DFT results

* Y2ScInN4 (Pmmm, no. 47), +4.5% shear strain between [100] and [010]: PBE directional harmonic mean hole mass ⟨1/m_h*⟩⁻¹ 0.339 m_0, strain energy 10.74 meV/atom, τ_shear 5.614 GPa
* Sn3Ge (C2/c, no. 15), -1.2% biaxial strain in the (001) plane: PBEsol average DOS within approximately ±0.2 eV of the Fermi level 0.499 states/eV per atom, average in-plane stress (tensile positive) -1.113 GPa
* GeSb2Te4, two-dimensional structure: PBEsol conduction band minimum below the vacuum level 4.16 eV
* Ca4EuNi5 (P21/m, no. 11): PBE+U net spin moment 0.70 μB per atom
* La2FeAlO6 (Fm-3m, no. 225), at 7.5 GPa: vdW-DF2 largest local magnetic moment (spin contribution) 3.896 μB
* NaO (P4/mmm): r2SCAN D_calc 3.170 g/cm3, nearest-neighbor distance averaged over all atoms 2.240 angstrom, lattice parameter a 3.020 angstrom, c lattice constant 2.240 angstrom, d_min(Na–any atom) 2.240 angstrom [expt.: NaO (P-62m): density = 2.61 g/cm³]
* Sn3Ge3N8 (R-3m, no. 166): SevenNet-0 (machine-learned potential) lowest zone-centre optic mode frequency (negative when imaginary) 117.4 1/cm
* CaAl2 (Fd-3m, no. 227), on the lattice of CaPd2: r2SCAN nearest-neighbor distance averaged over all atoms 2.872 angstrom, mean distance between the aluminum site and the 6 closest atoms 2.715 angstrom
* defect chalcopyrite ZnGa2S4: PBEsol+D3(BJ) formation energy per atom -0.84 eV per atom
* SiGe (Pmm2, no. 25), +2.4% biaxial strain in the (001) plane, other dimensions held: PET-OMat-S (machine-learned potential) strain energy 12.55 meV/atom, average in-plane stress (tensile positive) 3.663 GPa
* AgTe (F-43m): r2SCAN (remark: doubtful: it includes the strain energy of another functional's geometry) formation energy per atom 0.07 eV per atom
* CaLa2TiO6 (P21/c, no. 14), +0.75% uniaxial strain along [010]: PBEsol (remark: doubtful: the differences between the cells may be largely numerical noise or rounding) conduction-band effective mass 1.66 m_0
* OsRuAl4 (C2/m, no. 12), +1.2% shear strain between [010] and [100]: PBEsol (remark: without LO-TO splitting) highest optical phonon frequency at Γ 460 1/cm
* fluorite-type CoSi2: LDA average DOS within approximately ±0.2 eV of the Fermi level 0.331 states/eV per atom, average band velocity magnitude at E_F 7.684 10⁵ m/s
* defect stannite ZnGa2Se4: PBE directional harmonic mean hole mass ⟨1/m_h*⟩⁻¹ 0.277 m_0
* Tl2MnF4 (P4122, no. 91): r2SCAN net spin moment 0.71 μB per atom
* D022 TaAl3 (I4/mmm, no. 139), -1% uniaxial strain along [110]: PBEsol average DOS within approximately ±0.2 eV of the Fermi level 0.155 states/eV per atom, average band velocity magnitude at E_F 3.534 10⁵ m/s, strain energy 1.535 meV/atom, σ (uniaxial, tension positive) -3.221 GPa
* CuAgNiGa (F-43m): PBE average DOS within approximately ±0.2 eV of the Fermi level 0.442 states/eV per atom, average band velocity magnitude at E_F 7.759 10⁵ m/s
* alpha-Si3N4 (P31c): GFN1-xTB (tight binding) conduction-band effective mass 0.84 m_0 [expt.: Si3N4 (amorphous): electron mass = 0.5 m_e (film, approximate value)]
* MoNbO4 (Cmmm): MACE-MPA-0 (machine-learned potential) (remark: doubtful: it relaxed to a cell whose proportions differ from the given one's by over 8%) mean atomic volume 12.6 Å³/atom
* In3AlN2Sb2 (Pmm2, no. 25), -1.6% uniaxial strain along [010]: PET-MAD-S 1.6 (machine-learned potential) strain energy 1.034 meV/atom, σ (uniaxial, tension positive) -0.930 GPa
* WMo3 (P2/m), -1.2% uniaxial strain along [001]: PBEsol average DOS within approximately ±0.2 eV of the Fermi level 0.566 states/eV per atom, average band velocity magnitude at E_F 7.212 10⁵ m/s, σ (uniaxial, tension positive) -4.594 GPa
* GaB3N2P2 (Amm2), at 4.5 GPa: PET-OMat-S (machine-learned potential) mean atomic volume 10.3 Å³/atom
* Ti4Se3Te5 (P3m1, no. 156): LDA average DOS within approximately ±0.4 eV of the Fermi level 0.644 states/eV per atom